Ta–CdS (0001) interface by r²SCAN with HSE06 band edges (remark: this method failed a lab check: a barrier's change between two contacts on one III–V crystal; this method failed a lab check: a barrier's change between two nitrides or other such compounds on Si or Ge) -> barrier height Φ_Bn 0.0201 eV, barrier height Φ_Bp 2.14 eV
rhombohedral Ga2O3 (0001) covered by NbSe2 (0001) by r²SCAN+rVV10 with HSE06 band edges (remark: this method failed a lab check: a barrier's change between two metals on one substrate) -> barrier height Φ_Bn 3.00 eV, barrier height Φ_Bp 1.63 eV
Fm-3m ThN(100) on Pm-3m SrTiO3(100) by r²SCAN+rVV10 with HSE06 band edges (remark: this method failed a lab check: a barrier's change between two metals on one substrate) -> barrier height Φ_Bn 0.232 eV, barrier height Φ_Bp 3.10 eV
a-Hf0.7Ca0.3O1.7/4H-SiC gate stack by r²SCAN with hybrid band edges (remark: a learned potential made the glass; this method failed a lab check: barrier for electrons) -> conduction band discontinuity (Hf0.7Ca0.3O1.7 relative to 4H-SiC) 0.798 eV
YOF (0001) covered by Yb (111) by r²SCAN+rVV10 with HSE06 band edges (remark: this method failed a lab check: a barrier's change between two metals on one substrate) -> barrier height Φ_Bn 1.13 eV, barrier height Φ_Bp 5.53 eV
KLaO2 (0001) covered by δ-NbN (100) by r²SCAN+rVV10 with HSE06 band edges (remark: this method failed a lab check: a barrier's change between two metals on one substrate) -> barrier height Φ_Bn 4.39 eV, barrier height Φ_Bp 0.739 eV
a-Al0.5La0.5O0.91N0.39/4H-SiC gate stack by r²SCAN with hybrid band edges (remark: a learned potential made the glass; this method failed a lab check: barrier for electrons) -> conduction band discontinuity (Al0.5La0.5O0.91N0.39 relative to 4H-SiC) 0.437 eV
Pnnm CrB4(101) on Fd-3m ZnAl2O4(100) by r²SCAN+rVV10 with HSE06 band edges (remark: this method failed a lab check: a barrier's change between two metals on one substrate) -> barrier height Φ_Bn 2.08 eV, barrier height Φ_Bp 3.96 eV
a-SiO0.8N0.8/4H-SiC gate stack by r²SCAN with hybrid band edges (remark: a learned potential made the glass; this method failed a lab check: barrier for electrons) -> conduction band discontinuity (SiO0.8N0.8 relative to 4H-SiC) 2.36 eV
CaWO4 (001) covered by HfN (100) by r²SCAN+rVV10 with HSE06 band edges (remark: this method failed a lab check: a barrier's change between two metals on one substrate) -> barrier height Φ_Bn 0.515 eV, barrier height Φ_Bp 5.07 eV
YOF (01-12) covered by 1T'-MoTe2 (001) by r²SCAN+rVV10 with HSE06 band edges (remark: this method failed a lab check: a barrier's change between two metals on one substrate) -> barrier height Φ_Bn 3.65 eV, barrier height Φ_Bp 3.01 eV
Sm2O2S (01-11) covered by Re (10-10) by r²SCAN+rVV10 with HSE06 band edges (remark: this method failed a lab check: a barrier's change between two metals on one substrate; 4f levels left out) -> barrier height Φ_Bn 1.19 eV, barrier height Φ_Bp 2.75 eV